Calculated properties

Calculations on the gas-phase dissociation Zn(CH2Ph)Cl → ZnCl + CH2Ph with B2GP-PLYP-D3(BJ)//ωB97X-D3(BJ) (remark: not checked against measurements; spin-contaminated) yield a bond strength (BDE, 0 K) of 2.75 eV.